DFT results

Hf<sub>4</sub>AlC<sub>3</sub> (P6<sub>3</sub>/mmc), lattice parameters set to Hf<sub>4</sub>InC<sub>3</sub> values
functional: HSE06
computed E<sub>gap</sub>: 0.00 eV

Zn<sub>2</sub>SSe (I4<sub>1</sub>/amd)
functional: r2SCAN
calculated density: 5.724 g/cm^3
mean NN distance: 2.522 angstrom
lattice parameter a: 5.197 angstrom
c-axis length: 10.39 angstrom
mean distance between the zinc site and the 6 closest atoms: 2.599 angstrom

FeCo<sub>3</sub>Ni<sub>4</sub> (Immm), +0.8% isotropic strain within the (100) plane
functional: PBEsol
DOS near E<sub>F</sub> (about ±0.2 eV): 1.097 states/eV per atom
DOS spin polarization near E<sub>F</sub>: -67.74 %
largest local magnetic moment (spin contribution): 2.566 μ_B
energy difference ΔE with respect to the unstrained lattice: 1.036 meV per atom
average in-plane stress (tensile positive): 2.045 GPa

SnGe3 (R3m), at 1 GPa
functional: optB88-vdW
DOS near E<sub>F</sub> (about ±0.2 eV): 0.051 states/eV per atom

Zr2TiMoSi4 (Pm)
functional: MACE-MPA-0 (machine-learned potential)
remark: without LO-TO splitting
highest optical phonon frequency at Γ: 378 cm^-1

Y<sub>3</sub>SbO<sub>6</sub> (R-3)
functional: vdW-DF2
electron effective mass: 3.32 m₀

Sc<sub>8</sub>Ge<sub>2</sub>N<sub>2</sub>Se<sub>3</sub>S (C2/m)
functional: PET-OMAD-S (machine-learned potential)
E<sub>form</sub>: -1.49 eV/atom

K<sub>2</sub>NaTa<sub>3</sub>O<sub>9</sub> (P-3m1)
functional: MVS
computed E<sub>gap</sub>: 2.93 eV

Cs6TeSO8F2 (F-43m), +1.5% biaxial strain in the (111) plane
functional: r2SCAN
computed minimum direct band gap: 2.882 eV

Ti3Se4 (C2/m), at 2 GPa
functional: MACE-MPA-0 (machine-learned potential)
volume: 19.4 Å³/atom

ZnAlNO (Pmc2<sub>1</sub>)
functional: LDA+U+SOC
computed minimum direct band gap: 2.731 eV

V<sub>4</sub>Si<sub>2</sub>CN (P-3m1)
functional: HSE06
computed E<sub>gap</sub>: 0.00 eV

wolframite InTaO<sub>4</sub> (P2/c), +1% isotropic strain within the (010) plane
functional: r2SCAN
electron effective mass: 1.05 m₀

Co2Pt4AuCu (P4mm)
functional: HSE12
net magnetization: 0.71 μB/atom

CsRbH<sub>2</sub>Cl<sub>4</sub> (I422), under 0.5 GPa pressure
functional: HSE06
volume: 28.2 Å³/atom

LuCoAl2 (Cmcm)
functional: r2SCAN-L
remark: doubtful: it includes the strain energy of another functional's geometry
E<sub>form</sub>: -0.54 eV/atom

C<sub>18</sub>H<sub>14</sub>O<sub>2</sub>Se<sub>2</sub> (P-1)
functional: PBEsol+D3
remark: doubtful: it includes the strain energy of another functional's geometry
E<sub>form</sub>: 0.09 eV/atom

Hf<sub>3</sub>Ti<sub>3</sub>Ge<sub>2</sub>Si (P-62m)
functional: LDA
DOS near E<sub>F</sub> (about ±0.2 eV): 0.532 states/eV per atom

CrSe (Cmcm)
functional: PBEsol+DMFT
highest long-lived on-site d-electron moment in the paramagnetic (PM) phase: 4.005 μ_B
largest equal-time local magnetic moment of any d shell: 4.135 μ_B

TiSn (P6<sub>3</sub>/mmc)
functional: vdW-DF-cx
DOS near E<sub>F</sub> (about ±0.2 eV): 0.442 states/eV per atom

trigonal Cd₆SSeTe₄ (P3m1, No. 156)
functional: PBEsol
remark: doubtful: the gap is so narrow that the bands may be inverted
harmonic mean of the directional hole effective masses: 0.121 m₀

Zr<sub>2</sub>W<sub>2</sub>N<sub>3</sub> (C2/m), -1.6% strain applied along the [100] axis
functional: r2SCAN
DOS near E<sub>F</sub> (about ±0.2 eV): 0.246 states/eV per atom
energy difference ΔE with respect to the unstrained lattice: 3.214 meV per atom
σ<sub>uniaxial</sub> (tensile > 0): -5.269 GPa

Mg<sub>4</sub>Ta<sub>2</sub>Ni<sub>3</sub>Pd<sub>3</sub> (P4/mmm)
functional: r2SCAN+rVV10
E<sub>form</sub>: -0.30 eV/atom

As<sub>4</sub>Se<sub>5</sub> (P2<sub>1</sub>/m), lattice parameters set to As<sub>4</sub>S<sub>5</sub> values
functional: rev-vdW-DF2
computed E<sub>gap</sub>: 0.53 eV

TiCoCu (I4mm), +2.4% biaxial (001) strain at constant perpendicular cell length
functional: EAM (force field)
remark: doubtful: it relaxed to a cell whose proportions differ from the given one's by over 8%
energy difference ΔE with respect to the unstrained lattice: 11.61 meV per atom
average in-plane stress (tensile positive): 5.443 GPa

Mg<sub>6</sub>TiO<sub>8</sub> (Fm-3m), +1% strain applied along the [001] axis
functional: CAM-B3LYP
computed minimum direct band gap: 8.816 eV
energy difference ΔE with respect to the unstrained lattice: 0.614 meV per atom
σ<sub>uniaxial</sub> (tensile > 0): 1.960 GPa

BaMnNiP<sub>2</sub> (I-4m2), shear strain of +1.5% between the [001] and [100] directions
functional: r2SCAN
mean NN distance: 2.436 angstrom
shortest Ba–neighbor distance in the first coordination shell: 3.309 angstrom
maximum first-shell bond length around barium: 3.770 angstrom

PS<sub>3</sub>F (Pc), +2.4% isotropic strain within the (100) plane
functional: r2SCAN+D3(BJ)
harmonic mean of the directional hole effective masses: 1.240 m₀
energy difference ΔE with respect to the unstrained lattice: 1.427 meV per atom
average in-plane stress (tensile positive): 0.551 GPa

LuTaN<sub>2</sub> (P6<sub>3</sub>/mmc)
functional: MS2
remark: doubtful: the cell isn't fully relaxed
volume: 11.4 Å³/atom

Sc<sub>2</sub>TiCu (P4/mmm), -1% strain applied along the [001] axis
functional: r2SCAN
DOS near E<sub>F</sub> (about ±0.2 eV): 1.150 states/eV per atom
mean Fermi speed: 2.405 10⁵ m/s
energy difference ΔE with respect to the unstrained lattice: 0.358 meV per atom
σ<sub>uniaxial</sub> (tensile > 0): -0.585 GPa

La4Y3AlO12 (P-1)
functional: GW (G0W0 from HSE06)
computed minimum direct band gap: 6.793 eV

KTlCdSnS<sub>4</sub> (I222)
functional: LDA
electron effective mass: 0.59 m₀